Calculated properties

Task: estimate the r2SCAN+rVV10 result for the reaction Si-CH3 + HCl → Si-Cl + CH4 of one molecule with one Si-CH3 bond in organosilicate glass (SiCOH) in porous form (methyl:Si = 2:3, cell formula Si₂₇C₁₈O₄₅H₅₄) (at one 1.83 Å bond picked as typical, with the attacked Si bonded to 3 O and 1 C, and the leaving C to 3 H and 1 Si at angles of 110°, 111° and 111° to the bond, at the transition state) (remark: the glass is a bond-switching model).
Answer: partial charge of the attacked silicon from Bader analysis 3.17 e, net Bader charge on the departing C -0.59 e, Bader charge on the Cl atom of the molecule -0.69 e and transferred-H Bader charge 0.17 e

Task: estimate the r2SCAN+rVV10 result for the reaction Si-C + HF → Si-F + H-C of one molecule with one Si-C bond in SiOCN glass (H atomic fraction 11%, model stoichiometry Si₄₀O₄₀N₁₈C₁₀H₁₄) (at one 1.98 Å bond picked for a low transition state, with the attacked Si bonded to 2 O, 1 N and 1 C, and the leaving C to 2 H and 2 Si at angles of 97°, 109° and 140° to the bond, with the molecule beside it, before it reacts) (remark: the glass is a bond-switching model).
Answer: partial charge of the attacked silicon from Bader analysis 3.04 e, net Bader charge on the departing C -1.33 e, Bader charge on the F atom of the molecule -0.80 e and transferred-H Bader charge 0.76 e

Q: What does r2SCAN+rVV10 give for the reaction Si-H + H2 → Si-H + H2 of one molecule with one Si-H bond in hydrogenated amorphous silicon nitride (a-SiN:H, 20 at.% H, Si₄₄N₆₂H₂₆ supercell) (at one 1.48 Å bond picked as typical, with the attacked Si bonded to 1 H and 3 N, and the leaving H to 1 Si, in the product) (remark: the glass is a bond-switching model)?
A: The partial charge of the attacked silicon from Bader analysis is 2.99 e and the partial charge (Bader) on the attacking H of the molecule is -0.67 e.

Task: estimate the r2SCAN+rVV10 result for the reaction Si-Si + H2 → Si-H + H-Si of one molecule with one Si-Si bond in hydrogenated amorphous silicon carbide (SiC:H) with 42% H (modelled as Si40C44H60) (at one 2.41 Å bond picked as typical, with the attacked Si bonded to 3 C and 1 Si, and the leaving Si to 3 C and 1 Si at angles of 100°, 104° and 118° to the bond, at the transition state) (remark: the glass is a bond-switching model; other bonds change too; the highest of 4 saddles; the search may have missed a lower form).
Answer: partial charge of the attacked silicon from Bader analysis 2.70 e, net Bader charge on the departing Si 2.10 e, partial charge (Bader) on the attacking H of the molecule -0.68 e and transferred-H Bader charge -0.44 e